Calculated properties

Within r²SCAN, TaNbW2As8 (Cm) is found to have a density of states within about 0.4 eV of the Fermi energy of 0.319 states/eV per atom. Nb8As3P5 (Cm) was studied in r²SCAN (remark: doubtful: the average over energy may be far from the value at the Fermi level itself, and can even change the other way), where its density of states within about 0.4 eV of the Fermi energy equals 0.243 states/eV per atom. ordered TiGe0.25Si1.75 (C2) was studied in GGA-PBEsol, where its density of states within about 0.4 eV of the Fermi energy equals 0.350 states/eV per atom. HfNbO4 (Pmmn) (+1.5% biaxial strain in the (001) plane) was studied in GGA-PBE (remark: doubtful: the average over energy may be far from the value at the Fermi level itself, and can even change the other way), where its density of states within about 0.4 eV of the Fermi energy equals 0.507 states/eV per atom. Within PBE+D3(BJ), W3ReS4Se4 (P3m1) (+2% (0001) biaxial strain, out-of-plane dimension fixed) is found to have a density of states within about 0.4 eV of the Fermi energy of 0.256 states/eV per atom, a total energy per atom referenced to zero strain of 9.029 meV atom⁻¹ and an average in-plane stress (tensile positive) of 3.837 GPa. WTi2SnS8 (C2/m) was studied in TPSS, where its density of states within about 0.4 eV of the Fermi energy equals 0.377 states/eV per atom. MgCuO2 (P4mm) was studied in LDA (remark: doubtful: it relaxed to a cell whose proportions differ from the given one's by over 8%), where its density of states within about 0.4 eV of the Fermi energy equals 0.362 states/eV per atom. Within r²SCAN, W2TiRuO8 (P2/m) (+1% equibiaxial strain in (001)) is found to have a density of states within about 0.4 eV of the Fermi energy of 0.419 states/eV per atom.